With PET-OMat-S (machine-learned potential), we obtain for orthorhombic HgInGaS4 (Aem2) a volume of 25.1 Å³/atom.
Calculations on monoclinic ZrTi3Si4 (Cc) with DFT-PBE yield a density of states within about 0.4 eV of the Fermi level of 0.408 states/eV per atom.
With DFT-PBE, we obtain for trigonal Na3TaSb2O9 (P-3m1) a calculated band gap of 2.13 eV.
Calculations on TiMoCSn (Pmm2) with r2SCAN+rVV10 yield a density of states within about 0.2 eV of the Fermi level of 0.972 states/eV per atom.